First-principles data

When Sr2Ag3In6 in P-62m is calculated with r2SCAN, the states at the Fermi level is 0.34 per eV per atom.
When VCoPd6 in P4/mmm is calculated with r2SCAN, the states at the Fermi level is 1.02 per eV per atom.
We ran r2SCAN on Pd3Au2Zn2 in R-3m and found that its states at the Fermi level is 0.28 per eV per atom.
When HfZrTi in P-6m2 is calculated with r2SCAN, the states at the Fermi level is 0.86 per eV per atom.
When Y2InGe2 in Cmmm is calculated with r2SCAN, the states at the Fermi level is 0.36 per eV per atom.
When YSc5Rh6 in Cmmm is calculated with r2SCAN, the states at the Fermi level is 0.30 per eV per atom.
We ran r2SCAN on CrB-type zirconium monosilicide and found that its states at the Fermi level is 0.24 per eV per atom.
When Y6Bi3Sb2Se in C2/m is calculated with r²SCAN+rVV10, the states at the Fermi level is 0.20 per eV per atom.
When Pd2CuAg5 in Pbam is calculated with r2SCAN, the states at the Fermi level is 0.31 per eV per atom.
We ran r2SCAN on SrMg2Ga4Al in R-3m and found that its states at the Fermi level is 0.41 per eV per atom.
When Ba3ZnIn in P21/c is calculated with r2SCAN, the states at the Fermi level is 0.64 per eV per atom.
We ran r2SCAN on YPt4Ga in Cmcm and found that its states at the Fermi level is 0.39 per eV per atom.
We ran r²SCAN+rVV10 on Cs2Ce2PuSe6 in C2/m and found that its states at the Fermi level is 1.23 per eV per atom.
We ran r2SCAN on YbGa4 in I4/mmm and found that its states at the Fermi level is 0.26 per eV per atom.
When Ta3VRu2 in P4/mmm is calculated with r2SCAN, the states at the Fermi level is 0.46 per eV per atom.
We ran r2SCAN on Ti5Pt6Zn in Immm and found that its states at the Fermi level is 0.64 per eV per atom.
We ran r2SCAN on MgPdAu6 in P-6m2 and found that its states at the Fermi level is 0.36 per eV per atom.
When HfZr5N3 in Cmmm is calculated with r2SCAN, the states at the Fermi level is 0.42 per eV per atom.
When Ni2Pd8Zn in C2/m is calculated with r2SCAN, the states at the Fermi level is 0.77 per eV per atom.
When Pu2Ni17 in P63/mmc is calculated with r2SCAN, the states at the Fermi level is 1.36 per eV per atom.
We ran r²SCAN+rVV10 on C20H28AuS6 in P-1 and found that its states at the Fermi level is 0.062 per eV per atom.
We ran r2SCAN on La11Ru3C18 in R-3 and found that its states at the Fermi level is 0.34 per eV per atom.
When SrEuAg2S2F2 in P4mm is calculated with r2SCAN, the states at the Fermi level is 0.28 per eV per atom.
We ran r2SCAN on Sc3Zn4Al2 in C2/m and found that its states at the Fermi level is 0.54 per eV per atom.